First-principles data

ZrNi9Sb2 (space group P4/mmm)
functional: r2SCAN meta-GGA
colour parameter L*: 78
CIE a*: 5
CIELAB yellow-blue coordinate b*: 4
CIE 1976 a,b chroma: 7

monoclinic RbInCr$_2$O$_8$ (space group C2/m)
functional: HSE06 hybrid DFT
calculated energy band gap: 3.93 eV

orthorhombic Cs$_2$AgTaS$_4$ (space group Fddd)
functional: r2SCAN+rVV10
shear modulus of elasticity: 7.7 GPa
E-modulus: 20.3 GPa
Poisson's ratio (μ): 0.32
volumetric mass density: 4.46 g/cm3
bulk modulus: 17.9 GPa
universal anisotropy index A^U: 3.0

Ra2ZnMoO6 (space group Fm-3m)
functional: r2SCAN meta-GGA
enthalpy of formation: -2.50 eV per atom